Simulation summary

We ran HSE06@PBE on 2H-aluminum monophosphide and found that its calculated Eg is 2.69 eV. In experiments on AlP (F-43m), the band gap is 2.45 eV (300 K, indirect).
When an ultrathin sheet of MoSeTe (+2.4% in-plane uniaxial strain perpendicular to the shortest lattice vector, other dimensions fixed) is calculated with HSE06@PBE, the ionisation energy is 5.14 eV.
We ran r2SCAN meta-GGA on Pt3Cd3SnSb (#25) (remark: doubtful: it includes the strain energy of another functional's geometry) and found that its heat of formation is -0.20 eV atom⁻¹.
When GeCr2SiSe6 (R3) is calculated with revPBE, the electron effective mass is 0.49 m₀.
We ran r2SCAN meta-GGA on SnSi5C6 (#156) and found that its static k value is 10.5.
When Ba2CoS2Br2 (#139) ((101)-layered antiferromagnetic order) is calculated with GGA-PBE, the average volume per atom is 28.0 Å^3/atom.
We ran GGA-PBE on TiSi3O8 (C2/m) and found that its average volume per atom is 8.7 Å^3/atom.
When A15 V3Si (Pm-3n) (+1.5% biaxial strain in the (001) plane) is calculated with SevenNet-0 (machine-learned potential), the elastic strain energy is 4.565 meV atom⁻¹ and the avg. in-plane stress (+ = tension) is 3.731 GPa.
When GeSiO4 (#46) is calculated with DFT-LDA, the heat of formation is -2.33 eV atom⁻¹.
We ran r2SCAN meta-GGA on Ta2S5 (Pbam) and found that its heat of formation is -0.82 eV atom⁻¹.
When InSbNi2O6 (#146) is calculated with GGA-PBEsol, the magnetization M is 0.00 μ_B/atom.
When Be3ZnO4 (#38) ([010] axis strained uniaxially by +1.5%) is calculated with MACE-MPA-0 (machine-learned potential), the average volume per atom is 8.7 Å^3/atom.
When an ultrathin sheet of moly disulfide (uniaxial Δa/a0 = +3% at fixed transverse dimensions, with a the shortest lattice vector) is calculated with revPBE, the ionisation energy is 5.73 eV.
When Lu4IrAuAg2 (#166) ([0001] axis strained uniaxially by -3.6%) is calculated with DFT-LDA, the density of states within about 0.2 eV of the Fermi energy is 0.563 states/eV per atom.
When zinc pyroarsenate (#12) is calculated with r2SCAN meta-GGA, the hole effective mass (harmonic mean over directions) is 1.584 m₀.
We ran r2SCAN meta-GGA on tetragonal Ru2Ge3 (+1.5% isotropic strain within the (001) plane) and found that its a-axis length is 5.825 angstrom, its c is 9.158 angstrom, its D_calc is 8.977 g/cm³, its nearest-neighbor distance averaged over all atoms is 2.427 angstrom, its shortest center-to-vertex distance in the Ru coordination polyhedron is 2.402 angstrom and its distance from ruthenium to the furthest atom in its first coordination sphere is 2.701 angstrom. When unstrained Ru2Ge3 (orthorhombic Ru2Ge3 type, Pbcn) is measured, the density is 9.23 g/cm³ (X-ray density). When unstrained Ru2Ge3 (tetragonal Ru2Si3 type, P-4c2) is measured, a = 5.709 Å (x-ray diffraction).
We ran r2SCAN meta-GGA on AlIn (#166) and found that its heat of formation is 0.22 eV atom⁻¹.
We ran GFN1-xTB (tight binding) on Pt3S2Se4 (#8) ([001] axis strained uniaxially by -1%) (remark: doubtful: it relaxed to a cell whose proportions differ from the given one's by over 8%) and found that its density of states within about 0.2 eV of the Fermi energy is 0.078 states/eV per atom, its elastic strain energy is 0.072 meV atom⁻¹ and its uniaxial tensile stress (negative in compression) is -0.077 GPa.
When HgZnS2 (#186) is calculated with GGA-PBE, the calculated Eg is 0.35 eV.
When InAlO3 (#194) (biaxially strained by +1.5% in the (0001) plane, cell otherwise fixed) is calculated with GGA-PBE, the hole effective mass (harmonic mean over directions) is 1.439 m₀.
When TiReS3Se (#156) (-1% isotropic strain within the (0001) plane) is calculated with PBE+D3(BJ), the largest local magnetic moment (spin contribution) is 0.270 μB, the elastic strain energy is 2.503 meV atom⁻¹ and the avg. in-plane stress (+ = tension) is -1.871 GPa.
When Sr2TiRuO6 (#87) (+1.2% isotropic strain within the (001) plane) is calculated with SevenNet-0 (machine-learned potential), the elastic strain energy is 2.514 meV atom⁻¹ and the avg. in-plane stress (+ = tension) is 2.672 GPa.
When cubic cesium trichlorogermanate (#221) is calculated with rev-vdW-DF2, the calculated minimum direct energy gap is 1.015 eV.
When In4Se3S (#187) is calculated with PBE+D3(BJ), the heat of formation is -0.51 eV atom⁻¹.